| Compound | Space group | Functional | Remark | Formation energy [eV per atom] |
|---|---|---|---|---|
| orthorhombic Mg<sub>3</sub>SiGe | Pmc2<sub>1</sub> | HSE06 | doubtful: it includes the strain energy of another functional's geometry | -0.09 |